First-principles data

BrCuO2Sr2(11-20) in R-3m, 6.0 Å film; r2SCAN; ionization potential: 3.14 eV
AsPRh(100) in P21, 16.2 Å film; HSE06; ionization potential: 5.43 eV